W6Co6Si in R-3m by r2SCAN → K_0 318 GPa
Fe2P-type Pt2Ge by r2SCAN → K_0 191 GPa